Calculated properties

[rev-vdW-DF2] the reaction (CH3)3CNH2* → (CH3)3CNH* + H* on Mo(111) (remark: this method missed its lab check): activation barrier relative to the adsorbed reactant = 0.72 eV, E_a,app (from the gas-phase reactant) = -0.66 eV
[r2SCAN+rVV10//rev-vdW-DF2] BHOC(CH3)(CHC(CH3)(O))* → acac* + BH* on Co(0001), acac: acetylacetonate (remark: the same calculation in rev-vdW-DF2 missed its lab check): activation barrier relative to the adsorbed reactant = 1.11 eV
[rev-vdW-DF2] the reaction CCHO* → CCO* + H* on Ru(10-11) (remark: this method missed its lab check): activation barrier relative to the adsorbed reactant = 0.63 eV
[r2SCAN+rVV10//rev-vdW-DF2] H loss from CH3C(CH3)NH* to give CH3C(CH3)N* and H* on the N-terminated (10-11) facet of epsilon-TaN (remark: the same calculation in rev-vdW-DF2 missed its lab check): activation barrier relative to the adsorbed reactant = 1.62 eV, E_a,app (from the gas-phase reactant) = -1.69 eV